* TaN(100) (cubic, clean, distorted), surface Ta atom (bonded to H and 5 N; 0.6 Å below the adsorbate-free surface's top heavy atom; one of 2 alike) beside intact adsorbed SiH4, coverage 0.65 × 10¹⁴ cm⁻²: RPBE ΔSCF on r2SCAN+rVV10 geometries (remark: its lab check passed, but had no case like this; the thin slab distorts; the surface is metastable, as it has a lower form; the slab is probably too thin, so it may be 0.4 eV off; its calibration, in a metal, may not carry over; at best metastable, as a reacted form is lower) Ta 4f7/2 core-level binding energy relative to E_F (calibrated against one experimental peak) 23.66 eV